monoclinic zirconia, Y–Y complex (Y_Zr–Y_Zr), charge -1, spin 1/2, about C1 symmetry, nucleus: Y with 7 O at 2.18 to 2.32 Å, part of the defect, 2.27 Å from the atom with the most spin by DD-PBE0 on HSE06 geometries (remark: this charge is never the stable one; the isotropic part lacks core polarization) → A_iso(⁸⁹Y) 4.60 MHz, ⁸⁹Y uniaxial hyperfine constant (A∥ − a_iso)/2 -0.19 MHz
cubic yttrium oxide, Ca–N complex (Ca_Y–N_O), charge +2, spin 1, on the Y site with 6 O at a mean 2.28 Å, about C1 symmetry, nucleus: Y with 5 O at 2.13 to 2.28 Å and 1 N at 2.67 Å, 2.67 Å from the atom with the most spin by DD-PBE0 on HSE06 geometries (remark: the isotropic part lacks core polarization) → A_iso(⁸⁹Y) -3.07 MHz, ⁸⁹Y uniaxial hyperfine constant (A∥ − a_iso)/2 -1.14 MHz
hexagonal La2O3 (P-3m1), Y on La's site next to Y on La's site, charge +1, spin 1/2, about Cs symmetry, nucleus: Y with 7 O at 2.22 to 2.89 Å, part of the defect, 2.56 Å from the atom with the most spin, mean of 2 alike by HSE (remark: the isotropic part lacks core polarization) → A_iso(⁸⁹Y) 9.35 MHz, ⁸⁹Y uniaxial hyperfine constant (A∥ − a_iso)/2 0.34 MHz
ordered Hf0.5Zr0.5O2 (Pc, monoclinic), Sc–Y complex (Sc_Hf–Y_Hf), polar orthorhombic phase, Hf and Zr in alternate (001) planes, charge -1, spin 1/2, about C1 symmetry, nucleus: Y with 7 O at 2.16 to 2.43 Å, part of the defect, 2.43 Å from the atom with the most spin by HSE (remark: this charge is never the stable one; the isotropic part lacks core polarization) → A_iso(⁸⁹Y) -3.37 MHz, ⁸⁹Y uniaxial hyperfine constant (A∥ − a_iso)/2 -1.96 MHz